Computed values

[GFN1-xTB (tight binding)] niobium diselenide (NbSe₂), freestanding sheet, strained +1.2% along both in-plane axes: lowest optical phonon at the zone centre (negative if imaginary) = 108.8 cm⁻¹
[DFT (LDA)] Ni₂Cu₃ (C2/m), -3% (001) biaxial strain: volume = 10.2 Å³ per atom
[DFT-PBE] GaAlN₂ (P3m1), uniaxially strained by -2.25% along [0001]: lattice constant a = 3.188 Å, lattice constant c = 5.031 Å, density = 4.678 g/cm³, mean distance to the nearest neighbour = 1.912 Å, shortest distance from N to its first shell of neighbours = 1.891 Å, longest distance from N to its first shell of neighbours = 1.965 Å
[DFT-PBE] GeBi2Te4, sheet, +3% biaxial strain in its plane (remark: doubtful): ionization potential = 5.42 eV